First-principles data

Within HSE06 on r2SCAN geometries, an O atom (bonded to 1 In, 2 Ga and 1 Zn; to 1 In and 2 Ga without the defect; 2.90 Å from the defect) at interstitial H (charge -1; as H on metal; nearest metals In at 2.1 Å, In at 2.1 Å, Zn at 2.7 Å, Ga at 2.7 Å and In at 2.7 Å) in InGaZnO4 with an amorphous structure (remark: such values missed their lab check; a learned potential made the glass; usually not the lowest form at this charge; the sign means little, as η is near 1) is found to have a C_Q (e²qQ/h) of ¹⁷O of 3.95 MHz.